Calculated properties

At the r²SCAN level, an In atom (bonded to 5 O and 1 H; to 6 O without the defect; 2.28 Å from the defect) at an O vacancy with one H 3.6 Å away (charge -1; as H on metal; the missing O was bonded to 3 In; the metals nearest to the vacant site are Ga at 1.7 Å, In at 1.7 Å, In at 2.3 Å, In at 3.1 Å and In at 3.1 Å) in a-InGaZnO (In:Ga:Zn = 3:1:1) (remark: not checked against measurements; a learned potential made the glass; it may ionize in a larger cell; metals trap two of the electrons, and in HSE06 such forms are almost never as stable as charge +1; without the cell's charged background, about 0.2 eV higher per unit of positive charge; with the core hole its sign may differ) shows an initial-state In 1s binding-energy shift (relative to its element's mean in the defect-free film) of 0.09 eV and an initial-state In 1s binding-energy shift (relative to the same atom without the defect) of 0.19 eV.